First-principles data

## HCOOH adsorbed on Ru(0001) precovered with 0.6 cymene per nm², 1.59 nm² cell, cymene: p-cymene
optB88-vdW//rev-vdW-DF2 results
remark: the same calculation in rev-vdW-DF2 missed its lab check on clean surfaces
surface binding energy of the adsorbate, Eb (negative if bound): -0.83 eV

## Al(CH₃)₃ adsorbate on Mo(110) precovered with acetylacetonate (acac) at an areal density of 2.3 nm⁻², 1.75 nm² cell, acac: acetylacetonate
RPBE//rev-vdW-DF2 results
remark: the same calculation in rev-vdW-DF2 missed its lab check on clean surfaces; the layer has a lower arrangement that the search missed
surface binding energy of the adsorbate, Eb (negative if bound): 0.76 eV

## cyclo[C(CHCH₃)CHCHCHCH] adsorbed on Ir(111) precovered with 3.9 N per nm², 1.03 nm² surface supercell
rev-vdW-DF2 results
remark: this method missed its lab check on clean surfaces
surface binding energy of the adsorbate, Eb (negative if bound): -3.12 eV
change in adsorption energy relative to the clean surface (positive = weaker binding): 0.56 eV